DFT results

Within DFT (PBE), rutile magnesium difluoride (at 3 GPa) is found to have a computed electronic band gap of 7.0 eV. Experiment gives MgF2 (P42/mnm) at ambient pressure a band gap of 12.0 eV.
Within revPBE, ordered BaTe0.25S0.75 [Pm-3m] is found to have an enthalpy of mixing ΔH_mix from the Fm-3m end members BaS and BaTe of 70.40 meV atom⁻¹.